First-principles data

crystal, space group, case, theory, result, experiment
zinc-blende ZnS, F-43m, "Si substituting for S, 1 in 16", r2SCAN, lattice constant a 5.408 Å; mean distance from the doped site to its 4 nearest neighbours 2.400 Å; change in volume per atom 1.056 %, -
α-Ta, -, -, r2SCAN, lattice constant a 3.307 Å, "a = 3.296 Å (bcc, 293 K)"